DFT results

LAK on r²SCAN geometries gives Si-doped AlAs (F-43m, 3.4×10²⁰ cm⁻³, 1.56% of Al sites substituted) (periodic dopants in charge state q = 0, undoped lattice parameters from r2SCAN, w/o SOC) (remark: not checked against measurements) a Fermi level above the conduction band edge (undoped host with as many electrons in jellium) of 0.198 eV.
HSE06 on r²SCAN geometries gives S-doped InSb (F-43m, 9.0×10²⁰ cm⁻³, 6.25% of Sb sites substituted) (neutral dopant repeated periodically, cell clamped at the dopant-free r2SCAN+rVV10 lattice, SO coupling ignored) (remark: not checked against measurements) a Fermi level above the conduction band edge (undoped host with as many electrons in rigid bands) of 1.124 eV and a density of states at the Fermi level (undoped host with as many electrons in rigid bands) of 3.9e+21 per eV per cm³.
r2SCAN meta-GGA gives cubic BN (F-43m) with a 6.25% Si fraction on the B sublattice (5.3×10²¹ cm⁻³) (periodic dopants in charge state q = 0, undoped lattice parameters from r2SCAN, w/o SOC) (remark: not checked against measurements) a Fermi level above the conduction band edge (undoped host with as many electrons in rigid bands) of 1.126 eV and a density of states at the Fermi level (undoped host with as many electrons in rigid bands) of 8e+21 per eV per cm³.
LAK on r²SCAN geometries gives Ga:CdSe in the wurtzite (P6₃mc) phase at [Ga] = 1.1×10²¹ cm⁻³ (6.25% of the Cd sites) (neutral dopant repeated periodically, cell clamped at the dopant-free r2SCAN+rVV10 lattice, SO coupling ignored) (remark: not checked against measurements; the Fermi level is uncertain) a Fermi level above the conduction band edge of 1.311 eV.
TASK on r²SCAN geometries gives Cl-doped ZnSe (F-43m, 6.9×10²⁰ cm⁻³, 3.12% of Se sites substituted) (periodic dopants in charge state q = 0, undoped lattice parameters from r2SCAN, w/o SOC) (remark: not checked against measurements) a Fermi level above the conduction band edge (undoped host with as many electrons in rigid bands) of 1.035 eV and a density of states at the Fermi level (undoped host with as many electrons in rigid bands) of 2.1e+21 per eV per cm³.
HSE06 on r²SCAN geometries predicts that Al-doped CdTe (F-43m, 4.5×10²⁰ cm⁻³, 3.12% of Cd sites substituted) (neutral dopant repeated periodically, cell clamped at the dopant-free r2SCAN+rVV10 lattice, SO coupling ignored) (remark: not checked against measurements; the sampled k-points may miss some valleys) has a Fermi level above the conduction band edge (undoped host with as many electrons in jellium) of 1.051 eV.
TASK on r²SCAN geometries predicts that F-43m ZnSe with [Br_Se] = 1.4×10²¹ cm⁻³ (6.25% of Se sites) (periodic dopants in charge state q = 0, undoped lattice parameters from r2SCAN, w/o SOC) (remark: not checked against measurements; the sampled k-points may miss some valleys) has a Fermi level above the conduction band edge of 1.217 eV.
HSE06 on r²SCAN geometries predicts that heavily I-doped In2O3 (Ia-3) with 2.08% substitution on the O sublattice (9.5×10²⁰ cm⁻³) (periodic dopants in charge state q = 0, undoped lattice parameters from r2SCAN, w/o SOC) (remark: not checked against measurements) has a Fermi level above the conduction band edge (undoped host with as many electrons in jellium) of 1.230 eV.